{"compound": "Ba₃Cr₂O₈ (barium chromate(V))", "space_group": "C2", "method": "r2SCAN+U", "mass density [g cm⁻³]": 5.24, "energy above the lowest-energy combination of other phases [meV atom⁻¹]": -34, "lab value": "Ba3Cr2O8 (hexagonal, R-3m): density = 5.25 g/cm³ (298 K)"}
{"compound": "Cs2FeCrBr6", "space_group": "Cc", "method": "r2SCAN+U+rVV10", "mean atomic volume [Å³/atom]": 31.0}